Formula & Space group & Functional & Remark & Result & experiment \\
\hline
rhombohedral potassium iodate & - & RPBE & it relaxed far from the starting structure & formation energy per atom -0.79 eV/atom & KIO3 (P1): formation enthalpy = -1.039 eV/atom (298 K) \\
Ca$_{3}$Al$_{2}$Si$_{3}$O$_{12}$ & Ia-3d & PBE0 & - & bulk modulus K 168 GPa & bulk modulus = 167.8 GPa (grossular garnet, 300 K, adiabatic, isotropic average) \\
tetragonal strontium molybdate(VI) & - & r2SCAN+rVV10 & - & a 5.385 Å; c lattice constant 11.894 Å & a = 5.38, c = 11.98 Å (H0_4 type) \\
layered perovskite strontium pyroniobate & Cmc2$_{1}$ & r²SCAN & - & cohesive energy 6.50 eV/atom & - \\